Simulation summary

- B occupying an interstitial site at the coincidence boundary between Al3Sc(111) and Ti-terminated TiN(111), one solute atom per 0.87 nm², matched at 1:4 surface cells, rotated by 0°, TiN strained by -3.4% and -3.4%: DFT (r2SCAN) (remark: not checked against measurements; an idealized interface, with no sites tried inside the TiN; the conductor would break within itself first) E_seg,FS (interstitial site in bulk Al3Sc, solute on the TiN fracture surface, negative if favourable) -0.88 eV
- dissociation of adsorbed ZnCl into adsorbed Zn and Cl on Rh(111): harmonic transition-state theory on RPBE//rev-vdW-DF2 lg(k_fwd/s⁻¹) at 200 °C 5.7, lg(k_fwd/s⁻¹) at 300 °C 6.8, lg(k_fwd/s⁻¹) at 400 °C 7.6, common logarithm of the rate constant of the back reaction in s⁻¹ per site, at 300 °C and unit coverages 10.3
- a free-standing (112) film of 8 cation layers cut from tetragonal (P42/nmc) HfO2, indexed on a 3.6 × 3.6 × 5.2 Å cell, with 1 × (3 O replaced by 2 N) on each face per 36 Å² cell: one-shot HSE06 on r²SCAN+rVV10 orbitals and geometries (remark: not checked against measurements; the film left that phase as it relaxed, and what it became depends on the search; the k-mesh can miss a band edge) E_vac − E_VBM at the surface with the higher E_vac 6.16 eV, surface ionization potential on the side where the vacuum level lies lower 6.13 eV, electron affinity E_ea of the termination with the higher vacuum energy 1.23 eV, electron affinity (EA) on the lower-vacuum-level side 1.20 eV, computed band gap (counting any surface states) 4.9 eV
- amorphous InGaZnO4 of low density (5.53 g/cm³), O atom (bonded to 1 Ga and 2 Zn; 2.60 Å from the defect) at interstitial H (charge +1; as a hydroxyl; nearest metals Zn at 2.6 Å, In at 2.7 Å, In at 2.8 Å, Ga at 3.2 Å and Ga at 3.2 Å): HSE06 on r²SCAN geometries (remark: such values missed their lab check; a learned potential made the glass; includes a lasting rearrangement of the glass) oxygen-17 quadrupolar coupling C_Q 4.79 MHz
- a free-standing (001) film of 6 cation layers cut from monoclinic (P21/c) HfO2, 2×1 cell, bare, doped with 1 La for Hf and 1 interstitial H per 53 Å² cell, dopants in the second cation layer: PBEsol on r²SCAN+rVV10 geometries (remark: not checked against measurements; includes a lasting rearrangement of the host; includes a move of the H to the surface) dopant solution energy (H2O and hexagonal La2O3 consumed, monoclinic HfO2 formed) 0.179 eV per La, Δ(E_vac,near − E_vac,far) on doping (faces near to and far from the dopants) -0.24 eV
- reaction Ir(hfac)(CO)2* + O* → Ir(CF3C(O)CC(CF3)O)(CO)2* + OH* on Ir(111), hfac: hexafluoroacetylacetonate: harmonic transition-state theory on optB88-vdW//rev-vdW-DF2 (remark: the same calculation in rev-vdW-DF2 missed its lab check on barriers) log10 of the forward rate constant in site⁻¹ s⁻¹ at 200 °C and unit coverages -2.2, log10 of the forward rate constant in site⁻¹ s⁻¹ at 300 °C and unit coverages 0.5, log10 of the forward rate constant in site⁻¹ s⁻¹ at 400 °C and unit coverages 2.4, common logarithm of the rate constant of the back reaction in s⁻¹ per site, at 300 °C and unit coverages 2.4
- Y in place of Al at the 180° domain wall on (21-30) in wurtzite AlN, an IDB* with a kink every 2½ cells, whose step moves those kinks, charge 0, one defect per 82 Å² of wall: LDA on r²SCAN+rVV10 geometries (remark: not checked against measurements) defect–domain-wall binding energy (positive = attractive) 0.092 eV, magnitude of the energy change of the defect from one domain to the other 0.000 eV
- amorphous In-Ga mixed oxide with a molar In-to-Ga ratio of 1:2, In atom (bonded to 6 O at 2.08 to 2.36 Å), defect-free, quenched sample 1: LAK on r²SCAN geometries (remark: such values missed their lab check, which had only other elements; a learned potential made the glass; the sign means little, as η is near 1) ¹¹⁵In nuclear quadrupole coupling constant (C_Q) -219 MHz
- AuAl2 (purple gold) (Fm-3m), V_Al⁰, removed Al referred to the pure element: r²SCAN+rVV10 on rescaled r²SCAN geometries (remark: not checked against measurements) formation energy 2.0 eV
- single Mo adatom on the Ru_0.75Cr_0.25 top layer of Ru(0001): transition-state theory on RPBE with PBEsol's prefactor (remark: not checked against measurements; the added element's arrangement is assumed) surface-diffusion hop rate per path, lowest-barrier direction, 25 °C 0.12 s⁻¹, surface-diffusion hop rate per path, lowest-barrier direction, 100 °C 59 s⁻¹, surface-diffusion hop rate per path, lowest-barrier direction, 250 °C 71000 s⁻¹, surface-diffusion hop rate per path, lowest-barrier direction, 400 °C 3.6e+06 s⁻¹
- I adsorbed on clean Pt(111), coverage 3.7 nm⁻², removal of one surface atom as PtI2(g), 0.80 nm² cell: rev-vdW-DF2//r²SCAN+rVV10 (remark: not checked against measurements; an upper bound) energy cost of removal at the easiest site found, with any ligands abstracted from the surface 5.95 eV
- aqueous Si–H oxidation of SiHF2-H with peracetic acid as the oxidant, 3 further explicit waters, etchant at 1 mol/L, multistep oxidation: PBE0-D3(BJ)/SMD//B3LYP-D4 (remark: this method missed its lab check) Gibbs free energy of association of the separated reactants into the reactant complex at 25 °C 28.2 kJ mol⁻¹, Gibbs free energy of the first transition state (Si-O bond formation and H transfer) relative to the separated reactants at 25 °C 25.2 kJ mol⁻¹, Gibbs energy of the addition intermediate at 25 °C measured from the isolated reactants 24.2 kJ mol⁻¹, Gibbs energy at 25 °C of the second activated complex (formation of H–O, scission of Si–H and O–O, transfer of hydrogen) taking the separated reactants as zero 58.8 kJ mol⁻¹, Gibbs free energy of the product complex relative to the separated reactants at 25 °C -436.9 kJ mol⁻¹
- the gas-phase reaction Li(OH) → Li + OH: PBE0-D3(BJ) (remark: not checked against measurements) bond strength as the dissociation enthalpy at T = 298 K 403.4 kJ mol⁻¹, reaction entropy at 298 K and 1 bar 112 J/(mol K)
- gaseous Al(C5Me5)Me, name: methyl(pentamethylcyclopentadienyl)aluminium: binary-encounter-Bethe (BEB) theory on Hartree-Fock orbitals with an ωB97M-V threshold (remark: not checked against measurements) electron-impact total ionization cross section (TICS) at 50 eV 29.0 Å², electron-impact total ionization cross section (TICS) at 70 eV 30.3 Å², electron-impact total ionization cross section (TICS) at 100 eV 29.1 Å², electron-impact total ionization cross section (TICS) at 200 eV 22.7 Å², electron-impact total ionization cross section (TICS) at 500 eV 13.1 Å², electron-impact total ionization cross section (TICS) at 1000 eV 7.90 Å²
- bare C54-TiSi2(001), reacted MoO2Cl2 (split into ClMoO2 (on Si and Ti) and Cl (on Ti)), coverage 0.64 per nm²: r²SCAN on r²SCAN+rVV10 geometries (remark: the thin slab distorts; the surface is metastable, as it has a lower form; other products may be lower) work function Φ of the adsorbate/substrate system 4.26 eV
- elementary step SiF2I* + * → SiF2* + I* on TaSi2(10-12) with Si termination: harmonic transition-state theory on r²SCAN+rVV10//rev-vdW-DF2 (remark: the same calculation in rev-vdW-DF2 missed its lab check on barriers) lg(k_fwd/s⁻¹) at 200 °C 11.2, lg(k_fwd/s⁻¹) at 300 °C 11.5, lg(k_fwd/s⁻¹) at 400 °C 11.7
- antiperovskite Y3InC, r2SCAN structure: LAK + Boltzmann transport with a constant mean free path (remark: not checked against measurements; its Fermi surface is small, so slight doping could change this greatly) orbital magnetoresistance with the field perpendicular to the current (three-axis average, field × mean free path = 100 T nm) 6.4 %, orbital magnetoresistance with the field perpendicular to the current (three-axis average, field × mean free path = 1000 T nm) 220 %, orbital Δρ/ρ (B ∥ I, three-axis average, Bℓ = 100 T nm) 1.4 %, orbital Δρ/ρ (B ∥ I, three-axis average, Bℓ = 1000 T nm) 12 %
- atomic H adsorbed on Co/Si-terminated CoSi(100) precovered with 12.8 Si per nm², 1.17 nm² cell: optB88-vdW//rev-vdW-DF2 (remark: the same calculation in rev-vdW-DF2 missed its lab check on clean surfaces; the surface itself rearranges) E_form (ref. H2(g)) -0.28 eV, change in adsorption energy relative to the clean surface (positive = weaker binding) -0.09 eV
- amorphous In-Ga-Zn-O (In:Ga:Zn = 5:1:3), O atom (bonded to 2 In and 2 Zn; 2.44 Å from the defect) at interstitial H (charge -1; as H on metal; nearest metals Zn at 1.7 Å, In at 1.7 Å, Zn at 2.5 Å, In at 3.1 Å and In at 3.3 Å): LAK on r²SCAN geometries (remark: such values missed their lab check; a learned potential made the glass; usually not the lowest form at this charge) oxygen-17 quadrupolar coupling C_Q 2.46 MHz
- Nb (niobium metal) (Im-3m), freestanding 2.35 nm thick membrane with (110) surface orientation, made, 10 atomic layers: DFT (r2SCAN) relaxed interlayer spacing d_1,2 (layers numbered from the top) 2.242 angstrom, relaxed interlayer spacing d_2,3 (layers numbered from the top) 2.355 angstrom, relaxed interlayer spacing d_3,4 (layers numbered from the top) 2.339 angstrom
- H at an O vacancy site in amorphous In Ga oxide with In and Ga in the atomic ratio 1:1: DFT (r2SCAN) (remark: a learned potential made the glass; not checked against measurements; in r2SCAN it would probably ionise first at some sites) inter-site standard deviation of the lowest single-step barrier, metal-bound H to hydroxyl, charge +1 0.29 eV, standard deviation among sites of the lowest barrier to a single H jump between cations, q = +1 0.75 eV
- Ni(PF3)4* → Ni(PF3)3* + PF3* reaction on nickel-terminated δ-Ni2Si(100) (axes b < a < c): RPBE//rev-vdW-DF2 (remark: the barrier may be too low, as DFT didn't follow the whole path; no saddle, as the path falls straight to the products; a reactant or product has no intact minimum) maximum energy along the proposed reaction path, relative to the gas-phase reactant 1.11 eV
- single Al atom on suspended single-layer 1T-TiS2 with one V_S in the top face: RPBE on r²SCAN+rVV10 geometries (remark: the same calculation in r2SCAN+rVV10 missed its lab check) energy at the penetration transition state, referenced to the free atom -1.14 eV, E_TS for penetration vs. adatom on the pristine sheet 1.77 eV
- Si(100)-(2×1), with one Cl on each dimer atom, Cl atom (in Cl2MoO2; bonded to Mo; one of 2 alike) of reacted MoO2Cl2 (turned into Cl3MoO2 (with Cl from the slab, on Si)), coverage 0.85 per nm²: r²SCAN ΔSCF on r²SCAN+rVV10 geometries (remark: not checked against measurements; other products may be lower; less sure, as electrons probably drifted into a level that the hole pulls down) Cl 2p3/2 core-level shift with respect to Mo-bound Cl in gaseous MoO2Cl2 -2.80 eV, screening contribution to the Cl 2p3/2 binding energy shift with respect to Cl bound to Mo in gaseous MoO2Cl2 -2.30 eV
- SnO2 (P42/mnm) heavily doped with Ta to 1.7×10²¹ cm⁻³ (6.25% substitution of Sn), periodic array of neutral dopants, at the undoped r2SCAN lattice, no spin-orbit coupling: HSE06 on r²SCAN geometries (remark: not checked against measurements) relative band velocity at E_F (doped/undoped, with the dopant-array band-folding correction) 0.85, unfolded spectral weight at the Fermi wave vector k_F 73 %, projection of the band onto Ta atoms at the Fermi surface 8.2 %, host band weight on the substitution site before doping (at the Fermi surface) 3.3 %
- gas-phase dissociation VO(OMe)2⁺ → VO(OMe)⁺ + OCH3: ωB97M-V//ωB97X-D3(BJ) (remark: not checked against measurements; unsure, as CCSD(T) disagrees) energy of dissociation at 0 K 3.63 eV
- Al(N(CH3)2)2(EtCp) adsorbed on Al/Co-terminated CoAl(110): r²SCAN+rVV10//rev-vdW-DF2 (remark: the same calculation in rev-vdW-DF2 missed its lab check on binding energies; the slab's lower magnetic state isn't used) harmonic Gibbs free energy of adsorption at 10 Pa and 200 °C -2.22 eV, harmonic Gibbs free energy of adsorption at 10 Pa and 300 °C -1.86 eV, harmonic Gibbs free energy of adsorption at 10 Pa and 400 °C -1.50 eV
- C (carbon) (Fd-3m), Ge_C–V_C pair, net spin 1 μB at charge +1 and 2 μB at charge 0: hybrid DFT (HSE06) (remark: from an extrapolated curve; such barriers missed their lab check, and real ones can be far lower) ΔE_b for hole capture, q = 0 (classical, from potential energy curves along the configuration coordinate) 0.41 eV
- amorphous SiO2 with a surface OH density of 4.1 nm⁻², C atom (in a molecule with no bond to the surface; bonded to H and 2 C; one of 4 alike) of intact adsorbed benzotriazole, coverage 0.69 per nm²: PBEsol ΔSCF on r²SCAN+rVV10 geometries (remark: its lab check passed, but had no case like this; one small patch, and a learned potential made the glass; the surface is metastable, as it has a lower form) carbon 1s ionisation energy referred to the adsorbate-free surface's vacuum level after calibration against a single measured line 290.06 eV
- amorphous In-Ga-Zn-O (In:Ga:Zn = 1:4:1), O atom (bonded to 2 In, 1 Ga and 1 Zn; 3.63 Å from the defect) at an O vacancy (charge +2; the missing O was bonded to 2 In and 1 Ga; nearest metals Ga at 2.2 Å, In at 2.5 Å, In at 2.6 Å, Ga at 3.1 Å and In at 3.4 Å): DFT (r2SCAN) (remark: such values missed their lab check; a learned potential made the glass) oxygen-17 quadrupolar coupling C_Q -3.33 MHz, η (EFG) 0.46
- gaseous MnO3, name: manganese trioxide: CCSD(T)//ωB97X-D3(BJ) (remark: spin-contaminated) vertical IP 12.03 eV
- zinc-blende boron nitride, V_B–V_N pair, charge +2, spin 1, about C3v symmetry, nucleus: B with 4 N at 1.52 to 1.58 Å, 1.52 Å from the atom with the most spin, mean of 6 alike: PBEsol on HSE06 geometries (remark: the sign means little, as η is near 1) ¹¹B quadrupolar coupling constant C_Q -0.58 MHz